Computed values

When a P_Ni substitutional defect at the Σ9 (221)[1$\bar{1}$0] symmetric tilt GB in NiAl (CsCl type) (1 solute atom per 0.74 nm²) is calculated with DFT (r2SCAN) (remark: not checked against measurements), the energy change on moving the solute from a substitutional site in bulk NiAl to the most stable segregation site is -1.77 eV.
When P substitution for Al at the coincidence-lattice interface between NiAl(110) and O-terminated α-quartz SiO$_{2}$(0001) (area per solute 1.74 nm², supercell with 15:8 surface cells, rotation angle 30°, in-plane strains in SiO$_{2}$ of 2.9% and 0.8%) is calculated with DFT (r2SCAN) (remark: not checked against measurements; an idealized interface, with no sites tried inside the SiO2; the partner has distorted), the energy change on moving the solute from a substitutional site in bulk NiAl to the most stable segregation site is -1.46 eV.
When substitutional Ni on the Al site at the NiAl(110)/Ru(0001) coincidence interface (one antisite atom in 0.93 nm², cells matched 8:15 at the surfaces, in-plane twist 30°, Ru strains -0.2% and -2.2%) is calculated with DFT (PBEsol) (remark: not checked against measurements; an idealized interface, with no sites tried inside the Ru), the energy change on moving the solute from a substitutional site in bulk NiAl to the most stable segregation site is -0.21 eV.